compound, symmetry, system, theory, remark, relaxed W_sep (total for the two surfaces) [J/m^2]
Mo, "Im3̄m, cubic", "(100) cleavage through a layer of substitutional Zn on Mo sites, 2.52 Zn atoms/nm² (1 per 4 primitive surface cells), charge-neutral supercell, cleaved between atomic layers 1.58 Å apart", r²SCAN+rVV10 on r²SCAN geometries, not checked against measurements; r2SCAN probably overstates the clean faces' magnetism, 6.69